{"compound": "Cu2RhO5", "space_group": "C2/c", "system": "(100) surface", "method": "r²SCAN", "remark": "on (100), nearest to Cu and O", "r2SCAN activation energy for H2 dissociation from the gas phase [eV]": 0.243, "dissociation barrier of adsorbed H2 (r2SCAN) [eV]": 0.33, "r2SCAN transition-state energy for H2 dissociation [eV]": 0.24}
{"compound": "TaPd15Se32", "space_group": "P1", "method": "r²SCAN", "calculated band gap [eV]": 0.00}
{"compound": "pyrite-type platinum diarsenide", "method": "HSE06", "calculated band gap [eV]": 0.62, "experimental value": "band gap 0.8 eV (thermal gap)"}
{"compound": "NiSn", "space_group": "Pmmn, #59", "method": "r²SCAN", "formation energy per atom [eV atom⁻¹]": 0.00, "experimental value": "NiSn (phase not stated): formation enthalpy -62.7 kJ/mol (298 K)"}
{"compound": "Ca2LaN", "space_group": "P4/nmm, #129", "method": "r²SCAN+rVV10", "formation energy per atom [eV atom⁻¹]": -0.76}
{"compound": "AsNiO3", "space_group": "R-3, #148", "method": "r²SCAN+U", "theoretical density [g cm⁻³]": 5.28, "energy above the convex hull of competing phases [meV per atom]": 350}
{"compound": "La3O6Y", "space_group": "Ia-3, #206", "method": "r²SCAN", "average surface energy γ_avg of the Wulff particle [J/m2]": 0.78, "flatness of the Wulff construction": 1, "elongation of the equilibrium crystal shape": 1, "sphericity (Wulff construction)": 0.85, "E_f of a 5 nm nanoparticle [eV atom⁻¹]": -3.585}
{"compound": "BaO6PtTe", "space_group": "P312, #149", "method": "r²SCANh", "calculated E_g^dir [eV]": 3.66, "calculated electronic band gap E_g with SOC included [eV]": 3.46, "theoretical density [g cm⁻³]": 6.68, "energy above the convex hull of competing phases [meV per atom]": -55}
{"compound": "AsInTe3", "space_group": "R3m, #160", "method": "HSE06", "calculated E_g^dir [eV]": 1.11, "calculated electronic band gap E_g with SOC included [eV]": 0.23}
{"compound": "As2CoNi", "space_group": "P-3m1, #164", "system": "(10-10) surface", "method": "r²SCAN", "work function Φ [eV]": 4.97}
{"compound": "AgN2V", "space_group": "I-42d, #122", "method": "r²SCAN", "atomic volume [Å^3/atom]": 12.9}
{"compound": "AuBiCa", "space_group": "F-43m, #216", "method": "r²SCAN", "B_0 [GPa]": 58}
{"compound": "schafarzikite-type MgO4Sb2", "method": "r²SCAN", "surface oxygen vacancy formation energy [eV]": 3.46}
{"compound": "Fe3Ir", "space_group": "Fm-3m, #225", "system": "(110) surface", "method": "r²SCAN", "r²SCAN adsorption energy of O [eV]": -0.957}
{"compound": "Hg3Mg8OsS12", "space_group": "P1, #1", "method": "HSE06", "calculated band gap [eV]": 1.22}
{"compound": "silicon monosulfide", "space_group": "Cmc2_1, #36", "method": "optB86b-vdW", "formation energy per atom [eV atom⁻¹]": -0.44}
{"compound": "Au11BaZn", "space_group": "C2/m, #12", "system": "(001) surface", "method": "RPBE", "H adsorption energy (RPBE) [eV]": -0.01}
{"compound": "Cd2O6SbSc", "space_group": "P2_1/c, #14", "method": "HSE06", "calculated E_g^dir [eV]": 3.70, "calculated electronic band gap E_g with SOC included [eV]": 3.70}
{"compound": "CrLi4O6Ti", "space_group": "C2, #5", "method": "r²SCAN+U", "calculated E_g^dir [eV]": 0.82}
{"compound": "O6Rb2TeTi", "space_group": "Fm-3m, #225", "method": "r²SCAN", "theoretical density [g cm⁻³]": 5.89, "energy above the convex hull of competing phases [meV per atom]": 123, "E_coh [eV atom⁻¹]": 4.51}
{"compound": "CuGe53", "space_group": "F-43m, #216", "method": "r²SCAN", "theoretical density [g cm⁻³]": 5.29, "energy above the convex hull of competing phases [meV per atom]": 26, "E_coh [eV atom⁻¹]": 3.85, "total DOS at the Fermi energy [per eV per atom]": 0.09}
{"compound": "Na2Si2O5", "space_group": "Pbcn", "system": "(100) surface", "method": "r²SCAN", "specific surface energy [J/m2]": 0.39}
{"compound": "BaCaF7Ga", "space_group": "P2_1/c, #14", "method": "r²SCAN", "net magnetic moment μ [Bohr magnetons per atom]": 0.00}
{"compound": "SSb3Zr5", "space_group": "P6_3/mcm, #193", "method": "r²SCAN+rVV10", "formation energy per atom [eV atom⁻¹]": -1.10}